DFT results

According to HSE06, the arsenic vacancy near the interface between Al2O3 and In-terminated InAs(001) (at 2.0 Å into InAs off interface 1, the cation-terminated InAs (001) upper face bordering Al2O3, with bonds to 4 In) (remark: one site in one model; the defect moves or rebonds away from this site; a charge may be bound only by the small cell; this method missed its lab check) has an isotropic part of the 115In hyperfine tensor at the atom with the largest spin, charge state 0 of 2143.0 MHz.